Simulation summary

With PBEsol, we obtain for a Sn atom occupying a Si lattice site in Mn5Si3-type Si3Zr5 in No. 193 (1-in-12 replacement) an electronic density of states near the Fermi level (within about 0.4 eV) of 0.535 states/eV per atom. Calculations on Ga substituting for B in LaNi4B in P6/mmm (1 in 6) with HSE06 yield an electronic density of states near the Fermi level (within about 0.4 eV) of 0.335 states/eV per atom. With PBEsol, we obtain for a neutral vacant Mn site (site 1 of 3) in CrMn4O8 in No. 12 (26-atom host supercell) (remark: not the ground state) an electronic density of states near the Fermi level (within about 0.4 eV) of 0.374 states/eV per atom, a spin polarization ratio near the Fermi energy of 31.67 %, a total spin moment per cell of 27.85 μB and a largest atomic spin magnetic moment of 3.955 μB. Calculations on Sr2Mg4SnGe3 in C222 with HISS (remark: doubtful) yield an electronic density of states near the Fermi level (within about 0.4 eV) of 0.137 states/eV per atom. With HSE06, we obtain for Ag5SbZn in No. 123 an electronic density of states near the Fermi level (within about 0.4 eV) of 0.327 states/eV per atom. Calculations on a neutral vacant Ni site in AuNiV2 in No. 123 (32-atom host supercell) with r2SCAN+rVV10 yield an electronic density of states near the Fermi level (within about 0.4 eV) of 0.985 states/eV per atom. With HSEsol, we obtain for TaNb14Sn in P4/mmm an electronic density of states near the Fermi level (within about 0.4 eV) of 0.901 states/eV per atom. Calculations on Al4Cu3InNi2 in No. 8 with LDA yield an electronic density of states near the Fermi level (within about 0.4 eV) of 0.300 states/eV per atom. With r2SCAN+rVV10, we obtain for a neutral Ni-on-Ru antisite (next to 1 Ni, 5 Ru and 7 Ta) in Ta5Ru6Ni in Immm (24-atom cell) an electronic density of states near the Fermi level (within about 0.4 eV) of 0.592 states/eV per atom. With LDA, we obtain for Ag3InMg2 in No. 65 an electronic density of states near the Fermi level (within about 0.4 eV) of 0.257 states/eV per atom. Calculations on Y3PdCu2 in P4/mmm with PBEsol yield an electronic density of states near the Fermi level (within about 0.4 eV) of 0.734 states/eV per atom. With LDA, we obtain for neutral interstitial C in In3Sn in No. 221 (32-atom host supercell) (remark: doubtful) an electronic density of states near the Fermi level (within about 0.4 eV) of 0.477 states/eV per atom. With HSE03, we obtain for Sn3ZnZr5 in No. 193 an electronic density of states near the Fermi level (within about 0.4 eV) of 0.631 states/eV per atom. Calculations on a Zr atom occupying a Fe lattice site in L12 FePd3 (1-in-8 replacement) with PBEsol yield an electronic density of states near the Fermi level (within about 0.4 eV) of 0.986 states/eV per atom, a spin polarization ratio near the Fermi energy of -41.29 % and a largest atomic spin magnetic moment of 3.360 μB. With LDA, we obtain for a neutral vacant Mo site in Al12Mo2NbTi in No. 139 (32-atom host supercell) an electronic density of states near the Fermi level (within about 0.4 eV) of 0.309 states/eV per atom. With HSE06, we obtain for Bi substituting for Si in Zr2TaSi2 in P4/mbm (12.5% Bi) (remark: doubtful: the average over energy may be far from the value at the Fermi level itself, and can even change the other way) an electronic density of states near the Fermi level (within about 0.4 eV) of 0.307 states/eV per atom.